{"formula": "bismoclite (bismuth oxychloride)", "case": "+1.5% uniaxial strain along [110]", "xc": "PBE+D3(BJ)", "strain energy E_s [meV atom⁻¹]": 1.620, "applied uniaxial stress (σ > 0 for tension) [GPa]": 1.925}
{"formula": "SiPBr", "sg": "Ima2", "case": "+2% uniaxial strain along [001]", "xc": "DFT-LDA", "calculated lowest direct bandgap [eV]": 1.128}
{"formula": "NbReS2Se2", "sg": "P-6m2", "case": "+2% uniaxial strain along [1-100], other dimensions held", "xc": "DFT-LDA", "density of states N(E) averaged over approximately E_F ± 0.2 eV [states/eV per atom]": 0.706}
{"formula": "EuNi2Ge2", "sg": "I4/mmm", "case": "-0.5% uniaxial strain along [110]", "xc": "DFT (PBE)", "max. atomic spin moment m_s [Bohr magnetons]": 6.451, "strain energy E_s [meV atom⁻¹]": 0.131, "applied uniaxial stress (σ > 0 for tension) [GPa]": -0.453}
{"formula": "monoclinic lithium metaborate", "xc": "GLLB-SC", "electron effective mass [m0]": 0.66}
{"formula": "SnGe7Si2", "sg": "R3m", "case": "+1.5% biaxial strain in the (0001) plane", "xc": "vdW-DF", "remark": "doubtful", "density of states N(E) averaged over approximately E_F ± 0.2 eV [states/eV per atom]": 0.030}
{"formula": "WMoS2Te2", "sg": "P3m1", "case": "+4.5% shear strain between [1-100] and [11-20]", "xc": "rev-vdW-DF2", "mean nearest-neighbour (NN) spacing [Å]": 2.515, "shortest S–neighbor distance in the first coordination shell [Å]": 2.418, "distance from S to its farthest first-shell neighbor [Å]": 2.456}
{"formula": "Tl4TiCrO6", "sg": "C2/c", "xc": "PBE+U", "magnetic moment [μB per atom]": 0.3}
{"formula": "Ag5CuSn2", "sg": "Pm", "case": "-1% uniaxial strain along [010]", "xc": "PET-OMat-S (machine-learned potential)", "atomic volume [A^3/atom]": 19}
{"formula": "Zr4TiO10", "sg": "Immm", "xc": "r²SCAN+D3(BJ)-ATM", "formation enthalpy [eV/atom]": -3.6}
{"formula": "TaNb4N5", "sg": "P-6m2", "case": "+2.4% biaxial strain in the (11-20) plane", "xc": "DFT (r2SCAN)", "remark": "doubtful", "strain energy E_s [meV atom⁻¹]": 28.48}
{"formula": "niobium diboride", "sg": "P6/mmm", "case": "at 16 GPa", "xc": "DFT (PBE)", "density of states N(E) averaged over approximately E_F ± 0.2 eV [states/eV per atom]": 0.321, "Fermi-surface average of v_F [10⁵ m/s]": 8.557}
{"formula": "PtCo3SiGe3", "sg": "Pm", "xc": "DFT (PBE)", "atomic volume [A^3/atom]": 14}
{"formula": "Y2GaSn2As", "sg": "Amm2", "xc": "PET-OMAD-S (machine-learned potential)", "atomic volume [A^3/atom]": 23}
{"formula": "WNbS2Te2", "sg": "P-6m2", "xc": "PET-OMAD-S (machine-learned potential)", "remark": "doubtful: it includes the strain energy of another functional's geometry", "formation enthalpy [eV/atom]": -0.6}
{"formula": "trigonal lithium niobate", "case": "+1.6% biaxial strain in the (10-10) plane", "xc": "HSE06@PBE", "calculated lowest direct bandgap [eV]": 5.352, "experimental value": "unstrained LiNbO3 (R3c): smallest direct gap = 4.0 eV (single crystal, 298 K, direct transition)"}
{"formula": "In2Ga2AsSb3", "sg": "Imm2", "case": "at 0.5 GPa", "xc": "DFT (r2SCAN)", "lattice constant a [Å]": 5.481, "b lattice parameter [Å]": 5.511, "length of lattice vector c [Å]": 13.97, "density [g/cc]": 6.371, "mean nearest-neighbour (NN) spacing [Å]": 2.713, "avg. NN distance at the Ga site (6 neighbors) [Å]": 2.985}
{"formula": "BaAl4", "sg": "I4/mmm", "case": "+0.75% uniaxial strain along [001]", "xc": "DFT (r2SCAN)", "average lateral strain [%]": -0.207}
{"formula": "PbTi2ZrO6", "sg": "R32", "xc": "DFT (PBE)", "density of states N(E) averaged over approximately E_F ± 0.2 eV [states/eV per atom]": 0.460, "spin polarization ratio near the Fermi energy [%]": 69.88, "max. atomic spin moment m_s [Bohr magnetons]": 0.720}
{"formula": "Ba2SnTiO6", "sg": "P4mm", "xc": "DFT (r2SCAN)", "atomic volume [A^3/atom]": 14}
{"formula": "In2Al3N2As3", "sg": "R3m", "case": "at 2 GPa", "xc": "DFT (r2SCAN)", "lattice constant a [Å]": 3.750, "length of lattice vector c [Å]": 47.17, "density [g/cc]": 4.885, "mean nearest-neighbour (NN) spacing [Å]": 2.198, "avg. NN distance at the N site (4 neighbors) [Å]": 2.176}
{"formula": "AgAl", "sg": "P-6m2", "case": "+2.4% uniaxial strain along [0001]", "xc": "DFT (PBEsol)", "remark": "doubtful", "density of states N(E) averaged over approximately E_F ± 0.2 eV [states/eV per atom]": 0.271, "strain energy E_s [meV atom⁻¹]": 3.940}
{"formula": "chalcopyrite zinc silicon phosphide", "sg": "I-42d", "xc": "DFT (r2SCAN)", "hole effective mass m_h* harmonically averaged over directions [m0]": 0.284, "experimental value": "hole mass = 0.4 m_e"}
{"formula": "SbRuO3", "sg": "P4mm", "xc": "rSCAN", "atomic volume [A^3/atom]": 13}